Calculated properties

## BaPt₂S₃ (P4₁2₁2), (102) slab
r2SCAN meta-GGA results
remark: may be polar
surface energy per unit area: 0.86 J/m^2

## FeCo₄Ga (C2/m), (201̄) slab
r2SCAN meta-GGA results
surface energy per unit area: 2.20 J/m^2

## FeCo₇ (Im3̄m), (321) slab
r2SCAN meta-GGA results
surface energy per unit area: 2.72 J/m^2

## NaPd5Si2 (Immm), (100) surface
r2SCAN meta-GGA results
surface energy per unit area: 1.23 J/m^2

## KBiW₂O₈ (C2/c), (010) slab
r2SCAN meta-GGA results
surface energy per unit area: 0.51 J/m^2

## Ca₂MnO₄ (I4/mmm), (100) slab
r2SCAN meta-GGA results
surface energy per unit area: 1.25 J/m^2

## Ni₂PdP (Cmcm), (112) slab, treated as non-magnetic
r2SCAN meta-GGA results
surface energy per unit area: 1.60 J/m^2

## Ti₄Ge₃Si (P2₁/m), (014) slab
r2SCAN meta-GGA results
surface energy per unit area: 1.23 J/m^2

## pyrochlore La₂Ti₂O₇, (211) slab
r2SCAN meta-GGA results
surface energy per unit area: 1.38 J/m^2

## CsGd2CuTe4 (C2/m), (20-1) surface
r2SCAN meta-GGA results
surface energy per unit area: 0.37 J/m^2

## LaTh₂Si₆ (P6/mmm), (112̄1) slab
r2SCAN meta-GGA results
surface energy per unit area: 0.87 J/m^2

## tetragonal CdP₂, (112) slab
r2SCAN meta-GGA results
surface energy per unit area: 0.67 J/m^2